We ran r²SCAN on a Ga atom (bonded to 4 O; 3.63 Å from the defect) at interstitial H (charge -1; as H on metal; nearest metals Ga at 1.5 Å, Ga at 2.5 Å, Zn at 2.8 Å, Ga at 3.3 Å and Ga at 3.4 Å) in low-density non-crystalline InGaZnO4 (mass density 5.53 g/cm³) (remark: such values missed their lab check; a learned potential made the glass; usually not the lowest form at this charge; includes a lasting rearrangement of the glass) and found that its quadrupole coupling C_Q of ⁷¹Ga is 8.0 MHz and its field-gradient asymmetry η is 0.61.